Computed values

When BAl2InSb2As2 (space group No. 38) is calculated with r2SCAN meta-GGA, the formation energy referenced to the Amm2 phases of BAl3Sb2As2 and BIn3Sb2As2 is 18.20 meV atom⁻¹.